[DFT (r2SCAN)] DyAl2 (Fd-3m): optical reflectivity R at 450 nm = 57 %, optical reflectivity R at 550 nm = 65 %, optical reflectivity R at 633 nm = 62 %, optical reflectivity R at 650 nm = 60 %
[DFT (r2SCAN)] NiCu3 (Pnma): optical reflectivity R at 450 nm = 61 %, optical reflectivity R at 550 nm = 66 %, optical reflectivity R at 633 nm = 68 %, optical reflectivity R at 650 nm = 68 %
[r²SCAN+rVV10] NaVTe2 (C2/m): optical reflectivity R at 450 nm = 33 %, optical reflectivity R at 550 nm = 32 %, optical reflectivity R at 633 nm = 28 %, optical reflectivity R at 650 nm = 29 %
[DFT (r2SCAN)] VCrPd (P4/nmm): optical reflectivity R at 450 nm = 55 %, optical reflectivity R at 550 nm = 58 %, optical reflectivity R at 633 nm = 58 %, optical reflectivity R at 650 nm = 58 %
[DFT (r2SCAN)] AgGa2S4 (P-42m): optical reflectivity R at 450 nm = 13 %, optical reflectivity R at 550 nm = 10 %, optical reflectivity R at 633 nm = 11 %, optical reflectivity R at 650 nm = 11 %
[DFT (r2SCAN)] Sc5Cu2Sb (I4/mcm): optical reflectivity R at 450 nm = 34 %, optical reflectivity R at 550 nm = 43 %, optical reflectivity R at 633 nm = 49 %, optical reflectivity R at 650 nm = 50 %
[r²SCAN+U] NaMn3V4O12 (C2/m): optical reflectivity R at 450 nm = 18 %, optical reflectivity R at 550 nm = 13 %, optical reflectivity R at 633 nm = 21 %, optical reflectivity R at 650 nm = 23 %
[DFT (r2SCAN)] Ag3Al7 (P-1): optical reflectivity R at 450 nm = 78 %, optical reflectivity R at 550 nm = 80 %, optical reflectivity R at 633 nm = 80 %, optical reflectivity R at 650 nm = 80 %
[DFT (r2SCAN)] WAs2 (Cmc2_1): optical reflectivity R at 450 nm = 47 %, optical reflectivity R at 550 nm = 46 %, optical reflectivity R at 633 nm = 49 %, optical reflectivity R at 650 nm = 49 %
[DFT (r2SCAN)] Ti2InB2 (Cmmm): optical reflectivity R at 450 nm = 47 %, optical reflectivity R at 550 nm = 47 %, optical reflectivity R at 633 nm = 49 %, optical reflectivity R at 650 nm = 49 %
[DFT (r2SCAN)] SrRh4B4 (P4_2/n): optical reflectivity R at 450 nm = 48 %, optical reflectivity R at 550 nm = 49 %, optical reflectivity R at 633 nm = 49 %, optical reflectivity R at 650 nm = 49 %
[r²SCAN+rVV10] RhBi2 (Pnnm): optical reflectivity R at 450 nm = 59 %, optical reflectivity R at 550 nm = 55 %, optical reflectivity R at 633 nm = 51 %, optical reflectivity R at 650 nm = 51 %
[DFT (r2SCAN)] Sc6Rh2Al (Immm): optical reflectivity R at 450 nm = 49 %, optical reflectivity R at 550 nm = 53 %, optical reflectivity R at 633 nm = 56 %, optical reflectivity R at 650 nm = 56 %
[DFT (r2SCAN)] YAuPb (F-43m): optical reflectivity R at 450 nm = 53 %, optical reflectivity R at 550 nm = 57 %, optical reflectivity R at 633 nm = 57 %, optical reflectivity R at 650 nm = 57 %
[DFT (r2SCAN)] Zr7PS12 (R-3): optical reflectivity R at 450 nm = 38 %, optical reflectivity R at 550 nm = 37 %, optical reflectivity R at 633 nm = 33 %, optical reflectivity R at 650 nm = 33 %
[DFT (r2SCAN)] Sr12Au6In (Im-3): optical reflectivity R at 450 nm = 38 %, optical reflectivity R at 550 nm = 59 %, optical reflectivity R at 633 nm = 54 %, optical reflectivity R at 650 nm = 52 %